DFT results

* reaction Co(tmeda)* → Co* + tmeda* on Co/Si-terminated CoSi(100), tmeda: tetramethylethylenediamine: rev-vdW-DF2 (remark: this method missed its lab check; DFT didn't follow the whole path) activation barrier from the adsorbed reactant 1.31 eV
* structurally rearranged amorphous SiO₂ carrying free OH groups after adsorbing 4.1 HF molecules per square nanometer, simulation cell with a 1.45 nm² cross-section parallel to the surface: rev-vdW-DF2//r2SCAN+rVV10 (remark: a rebuilt layer, which a real surface needn't reach; one patch of a glass that a learned potential made) shift of the vacuum level from the unmodified surface (against the potential deep in the slab) 0.14 eV
* cristobalite-like GeSe₂ (I4̄2d), substitutional Fe impurity at the Ge site, chemical potentials referenced to the elemental phases: r2SCAN+rVV10 with HSE06 band edges (remark: not checked against measurements) formation energy with Fermi level in mid gap 0.50 eV, most stable charge with Fermi level in mid gap -1 e
* Al,Y-codoped t-ZrO₂ (P42/nmc) with 3.12% Al and 3.12% Y on the cation sublattice and 1.56% of O sites vacant for charge compensation, 0 GPa, Zr₃₀AlYO₆₃ quasirandom supercell, single configuration: HSE06 (remark: not checked against measurements) shortest edge of the pseudocubic cell 5.078 Å, middle edge of the pseudocubic cell 5.078 Å, longest edge of the pseudocubic cell 5.193 Å